First-principles data

r2SCAN run on IrAlO₄ (I4₁md) finished: volume = 9.7 Å3/atom
r2SCAN run on RuSc₂C₂ (P4/mbm) finished: ρλ figure of merit along the worst transport axis = 37.6 ×10⁻¹⁶ Ω m²
r2SCAN+rVV10 run on TiAg₃CsSe₄ (P4̄3m) finished: distance to the convex hull = 84 meV per atom, E_coh per atom = 3.62 eV/atom, D_calc = 4.92 g/cm3
r2SCAN shifted to the HSE06 gap run on CsVO₉S₂ (P2₁/c) finished: threshold energy for direct absorption of 1 per micrometer = 3.34 eV, calculated optical absorption onset relative to Eg = 0.00 eV, threshold energy for direct absorption of 10 per micrometer = 3.74 eV, absorption coefficient at 589 nm from direct transitions = 0.00 per μm, ideal solar conversion efficiency of a 0.5 micron thick PV cell without phonon-assisted absorption = 2.0 %
r2SCAN run on Sn₂AlPd₄Sr (R3̄m) finished: DOS at EF with SOC = 0.42 per eV per atom
r2SCAN run on Cd2ZnS3 (Imm2) finished: bandgap pressure coefficient αP = 40.0 meV/GPa, calculated slope of Eg versus the natural logarithm of volume = -2.63 eV, calculated logarithmic volume derivative of the minimum direct bandgap = -2.63 eV, bulk modulus −V(∂P/∂V) = 65.6 GPa
HSE06 run on InCm₂SbO₇ (Imma) finished: calculated energy band gap = 3.29 eV
r2SCAN run on PdRhNi₃ (P1̄) finished: volume = 12.3 Å3/atom
r2SCAN+rVV10 run on HoSrNaBr₆ (P3̄1c) finished: volume = 33.1 Å3/atom
r2SCAN run on CuAg₂SiSe₄ (I4̄) finished: plasma frequency = 2.17 eV, r.m.s. Fermi speed = 1.98 ×10⁵ m/s, product of resistivity and mean free path = 23.3 ×10⁻¹⁶ Ω m², plasma frequency along the direction where it is lowest = 2.00 eV, maximum plasma energy ħω_p = 2.25 eV, ρλ product along the best axis = 20.7 ×10⁻¹⁶ Ω m²
r2SCAN run on Ga₂CuPdLa (I4̄m2) finished: Cu–Ga nearest-neighbor distance = 2.50 angstrom, Pd–Ga nearest-neighbor distance = 2.50 angstrom, La–Pd nearest-neighbor distance = 3.30 angstrom
r2SCAN run on Sn₇Mn₂Sr₃ (Cmmm) finished: magnetization M = 0.00 μB per atom